According to hybrid DFT (HSE06), a regular Ga-O bond near the interface of amorphous SiO2 on β-Ga2O3(-201) (0.0 Å into the β-Ga2O3 from interface 1, total charge 0, reaction: Ga-O + HF → Ga-F + H-O) (remark: one path at one site in one model; may include a change elsewhere in the stack; not checked against measurements) has an initial-state energy on the reaction path, measured from the bare neutral site and isolated HF of 0.24 eV and a relative energy of the final state (zero: separated neutral site and HF gas molecule) of 0.41 eV.